Computed values

Calculations on the reaction C-H* + RuO4 → C-(RuO4·H)* on amorphous SiO₂ slab bearing 4.1 surface Si-CH₃ groups per nm² (lateral cell area 1.45 nm², under 10 Pa of gas) with transition-state theory on HSE06-D3(BJ)//r²SCAN+rVV10 (remark: r2SCAN+rVV10 missed its lab check on sticking probabilities; a lower, reacted state exists; may include the release of crowding strain; one patch of a glass that a learned potential made; the product can fall back, so it assumes a further step that takes 1 s; the slab may have a lower form) yield a log10(net TOF / s⁻¹) at 150 °C, without competing reactions of -7.3, a log10(net TOF / s⁻¹) at 250 °C, without competing reactions of -5.8, a log10(net TOF / s⁻¹) at 350 °C, without competing reactions of -4.8 and a log10(net TOF / s⁻¹) at 450 °C, without competing reactions of -4.1.
With transition-state theory on r²SCAN+rVV10, we obtain for the reaction N-H* + APTES → N-Si(OEt)2(C3H8N)* + EtOH (APTES = (3-aminopropyl)triethoxysilane) on NH₂/NH-terminated amorphous Si₃N₄ (4.3 NH₂/nm², 4.3 NH/nm²) (lateral cell area 1.16 nm², under 10 Pa of gas) (remark: this method missed its lab check on sticking probabilities; a higher saddle may lie on the way; crowded by its periodic images; its edge-sharing tetrahedra may be unusually reactive; one patch of a glass that a learned potential made; the slab has a lower form; with estimated vibrations) a log10(net TOF / s⁻¹) at 150 °C, without competing reactions of -5.7, a log10(net TOF / s⁻¹) at 250 °C, without competing reactions of -5.4, a log10(net TOF / s⁻¹) at 350 °C, without competing reactions of -5.3 and a log10(net TOF / s⁻¹) at 450 °C, without competing reactions of -5.1.
Calculations on the reaction MoCl5 → MoCl4* + Cl* at a full inhibitor layer of (dimethylamino)trimethylsilane (bound by SiMe3(NMe2) → SiC5H14N* + ½ H2; 1.9 per nm²) on bare ruthenium(0001) (lateral cell area 1.57 nm², under 10 Pa of gas) with transition-state theory on r²SCAN+rVV10 (remark: not checked against measurements; the inhibitors move aside, over an unknown barrier; the product can fall back, so it assumes a further step that takes 1 s; with estimated vibrations) yield a log10(net TOF / s⁻¹) at 250 °C, without competing reactions of 3.3, a log10(net TOF / s⁻¹) at 400 °C, without competing reactions of 2.7 and a log10(net TOF / s⁻¹) at 550 °C, without competing reactions of 2.3.